Calculated properties

Ag7Br48Cs16Nd8Sn (Fm-3m) by DFT (PBEsol) => formation energy from the elements -1.53 eV atom⁻¹